Calculated properties

With HSE, we obtain for CrO6SbSn (space group P4_2nm) an ε∞ of 4.20, a refractive index n of 2.05, a refractive index anisotropy (Δn) of 0.129, a below-gap reflectance of 0.118 and a clamped-ion polarisability of 12.5 Å³ per formula unit. Calculations on O8ScV2Y (space group I-4m2) with r²SCAN yield a one-dimensional rms displacement of Y atoms at 0 K of 0.035 Å, a one-dimensional rms displacement of Sc atoms at 0 K of 0.046 Å, a one-dimensional rms displacement of V atoms at 0 K of 0.037 Å and a one-dimensional rms displacement of O atoms at 0 K of 0.062 Å.